formula, space group, system, theory, electron affinity χ [eV]
open-framework Si (Si24), -, "(001) facet, 19.1 Å film with H-terminated surfaces", HSE06@PBE, 3.63
InS, -, two-dimensional crystal, r2SCAN, 4.41
(001) rutile GeO2 surface, -, thickness t = 4.3 Å, PBEsol+D3(BJ), 6.17
InCuTe2, "P-4m2, no. 115", "two-dimensional crystal, 3-layer-thick film", PBE+D3(BJ), 4.07